First-principles data

Calculations on the reaction O-H* + GeH4 → O-GeH3* + H2 on methylated a-SiO$_{2}$ representing SiOCH, with surface densities of 2.8 nm⁻² for Si-CH$_{3}$ and 1.4 nm⁻² for OH (1.45 nm² supercell) with optB88-vdW//r2SCAN+rVV10 (remark: r2SCAN+rVV10 missed its lab check on barriers; one patch of a glass that a learned potential made; the slab may have a lower form) yield an activation barrier (from the adsorbed state) of 2.00 eV and a transition-state energy (relative to the separated reactants) of 1.58 eV.